DFT results

Compound & Space group & Theory & Result & expt. \\
\hline
KTlNiF6 & P-31c, no. 163 & HSE06 & theoretical E_g 3.97 eV & - \\
CoCrPaO6 & P-1, no. 2 & r2SCAN+U & enthalpy of formation -2.41 eV atom⁻¹ & - \\
Ca4HgCdPb2 & R-3m, no. 166 & r²SCAN & ε_2^inter(3 eV) 10; ε_2^inter(5 eV) 5.1 & - \\
BaSrMgWO6 & F-43m, no. 216 & r²SCAN & ⟨q_Bader⟩(Ba) 1.59 e; ⟨q_Bader⟩(Sr) 1.66 e; ⟨q_Bader⟩(Mg) 1.77 e; ⟨q_Bader⟩(W) 3.11 e; ⟨q_Bader⟩(O) -1.35 e & - \\
Nb2MoCu & P4/mmm, no. 123 & r²SCAN & magnitude of e²qQ/h at the Mo site 0.832 MHz; highest nuclear quadrupole resonance frequency of molybdenum 0.250 MHz; V_zz(Cu) -0.46 ×10²¹ V/m²; EFG asymmetry (Cu) 0.00; magnitude of e²qQ/h at the Cu site 2.43 MHz; highest nuclear quadrupole resonance frequency of copper 1.22 MHz & - \\
Sc3AsSe2 & Immm, no. 71 & r²SCAN & N(E_F) 0.49 per eV per atom & - \\
CsPu3F9 & Amm2, no. 38 & r²SCAN & m_e* along b 6.2 mₑ; m_e* along a 18 mₑ & - \\
BaAgAuZn & R3m, no. 160 & r²SCAN & theoretical E_g^SOC 0.00 eV & - \\
C38H34Br2P2Pd & P-1, no. 2 & r2SCAN+rVV10 & electron occupation of the 4p subshell per bromine atom 5.5; Br 4p-band center vs. VBM (occupied states) -1.36 eV & - \\
cesium magnesium triiodide (CsMgI3) & P63/mmc, no. 194 & HSE06 & theoretical E_g 4.05 eV & band gap = 4.8 eV (CsNiCl3 type, approximate value) \\
LaCu2In2 & C2/m, no. 12 & r²SCAN & ε_2^inter(0.5 eV) 66; ε_2^inter(0.75 eV) 43; ε_2^inter(1 eV) 25; ε_2^inter(1.25 eV) 21; ε_2^inter(1.5 eV) 20; ε_2^inter(2 eV) 20 & - \\
Ba8AuIn2 & C2/m, no. 12 & r²SCAN & bulk modulus K 16 GPa & - \\
Lu2RhIr & Fm-3m, no. 225 & r²SCAN & intensity reflection coefficient at 450 nm 25 %; intensity reflection coefficient at 550 nm 58 %; intensity reflection coefficient at 633 nm 68 %; intensity reflection coefficient at 650 nm 68 % & - \\
C15H11ClO & P-1, no. 2 & r2SCAN+rVV10 & 11 component of the elastic stiffness tensor in Voigt notation 21.6 GPa; 12 component of the elastic stiffness tensor in Voigt notation 9.7 GPa; 13 component of the elastic stiffness tensor in Voigt notation 5.5 GPa; 22 component of the elastic stiffness tensor in Voigt notation 14.3 GPa; 23 component of the elastic stiffness tensor in Voigt notation 9.0 GPa; 33 component of the elastic stiffness tensor in Voigt notation 35.4 GPa & - \\
V10Ge6C & P-31m, no. 162 & r²SCAN & C magnetic moment -0.04 Bohr magnetons & - \\
Mg2CuZn & Cmcm, no. 63 & r²SCAN & ε_2^inter(0.5 eV) 58; ε_2^inter(0.75 eV) 48; ε_2^inter(1 eV) 66; ε_2^inter(1.25 eV) 71; ε_2^inter(1.5 eV) 46; ε_2^inter(2 eV) 23 & - \\